Calculated properties

| Compound | Symmetry | System | Theory | Remark | Result |
|---|---|---|---|---|---|
| wurtzite GaN | P63mc | As on N's site next to Fe on Ga's site, charge -1, spin 2, about C1 symmetry, nucleus: Ga with 4 N at 1.90 to 1.96 Å, 3.26 Å from the atom with the most spin | HSE06 | the isotropic part lacks core polarization | isotropic ⁶⁹Ga hyperfine coupling a 9.90 MHz; axial ⁶⁹Ga hyperfine coupling b (A∥ = a + 2b) 0.73 MHz |
| 5-coordinated surface site of GaF3 (01-12) | - | reaction Ga(C2H5)2* + F* + Zn(C2H5)2(g) → Ga(C2H5)3* + ZnF(C2H5)(g) at a top Ga atom (originally bonded to 5 F), lateral cell area of 2.01 nm² | r²SCAN+rVV10 | not checked against measurements; a state may be metastable | reaction energy of the ligand's uptake 0.65 eV |
| cubic zinc-blende Zn0.67Mg0.33O with La substituted on 8.33% of the cation sites and 4.17% of the cation sites left vacant for charge compensation | - | σ = 0, single SQS configuration, Zn26Mg16La4O48 | LDA | not checked against measurements | lattice constant a 4.555 Å |
| (110) face of zinc-blende ZnS covered with one H2S per outermost zinc atom, with one in three molecules dissociated into SH and H | - | band of the symmetric Si-C stretch of CH3 bonded to Si (one mode per cell) at the reacting site after the step S-H* + SiMe3(NMe2) → S-SiMe3* + HNMe2, lateral cell size 1.2 nm² | PBEsol | not checked against measurements; the product may have lower forms; rough, from few k-points | infrared intensity (per cell, summed over both in-plane directions) 2.1 km/mol |
| Sb2Te3 | - | antimony recoil atom, tetradymite structure, 6-fold coordinated by Te, 140-atom supercell at 0 K, r2SCAN+rVV10 lattice constants, recoil ~3° from [000-1] and 49° from a bond direction, impact parameter 2.3 Å with the Sb atom 4.0 Å ahead, single trajectory at 5.76 eV recoil energy | r²SCAN molecular dynamics | - | number of atoms left out of place (interstitial, shifted or on another element's site) 1; number of atoms that took a like atom's site 0.00; final distance of the struck atom from its site 2.5 Å |
| HfSiO4 | I41/amd | Au on Hf's site | HSE06 | - | distance from the Au atom to its nearest neighbour, O (charge -3) 2.27 Å; displacement of the Au atom from the lattice site (charge -3) 0.01 Å |
| hydroxylated monoclinic HfO2(-111), with 2.3 terminal OH and 2.3 bridging OH per nm² | - | band of the Mo-O stretch of O bonded to Mo (one mode per cell) at the reacting site after the step O-H* + O-MoO2Cl* → (O)2MoO2* + HCl (earlier: MoO2Cl2 binds at O-H and loses Cl as HCl), 1.3 nm² cell | rev-vdW-DF2 | not checked against measurements; other bonds also changed, which the equation doesn't show; the product may have lower forms | infrared intensity (per cell, field normal to the surface) 130 km/mol |
| anatase TiO2(001) hydroxylated to 4.7 terminal OH groups/nm² | - | O atom (in C4H11O3Ti; bonded to H and Ti; accepting an H bond from O, donating an H bond to O) of the adsorbed product of the step O-Ti(OEt)3* + H2O → O-Ti(OH)(OEt)2* + EtOH (earlier: Ti(OEt)4 monomer binds at O-H and loses OEt as EtOH), coverage = 0.78/nm2 | PBEsol ΔSCF on r²SCAN+rVV10 geometries | its lab check passed, but had no case like this; the real surface's full reconstruction is left out; the product may have lower forms | core-level O 1s binding energy (from the vacuum level of the adsorbate-free surface, calibrated to one measured line) 536.49 eV; core-level O 1s binding-energy shift (relative to the substrate's own line) 0.80 eV |